Calculated properties

Task: estimate the transition-state theory on ωB97M-V//r2SCAN+rVV10 result for tricarbonyl(2,3-dimethylbutadiene)ruthenium adsorbed on a full inhibitor layer of acetic acid (bound by AcOH + OH* → C2H3O2* + H2O; 3.4 per nm²), less one molecule per cell, on amorphous SiO2 with 4.1×10¹⁴ OH/cm² (cell footprint 1.45 nm²) (remark: not checked against measurements; one patch of a glass that a learned potential made; the slab has a lower form; with estimated vibrations).
Answer: Arrhenius activation energy of molecular desorption at 250 °C 0.66 eV, 150 °C rate constant for desorption as the intact molecule, as log10(k/s⁻¹) 10.5, 250 °C rate constant for desorption as the intact molecule, as log10(k/s⁻¹) 12.0 and 350 °C rate constant for desorption as the intact molecule, as log10(k/s⁻¹) 13.1

Task: estimate the transition-state theory on rev-vdW-DF2//r2SCAN+rVV10 result for MoCl5 adsorbed on a full inhibitor layer of aniline (bound by aniline → C6H6N* + H*; 1.7 per nm²), less one molecule per cell, on clean amorphous HfO2 (cell footprint 1.19 nm²) (remark: not checked against measurements; one patch of a glass that a learned potential made; the reference layer relaxed to a lower form; with estimated vibrations).
Answer: Arrhenius activation energy of molecular desorption at 400 °C 2.37 eV, 250 °C rate constant for desorption as the intact molecule, as log10(k/s⁻¹) -6.0, 400 °C rate constant for desorption as the intact molecule, as log10(k/s⁻¹) -0.9 and 550 °C rate constant for desorption as the intact molecule, as log10(k/s⁻¹) 2.3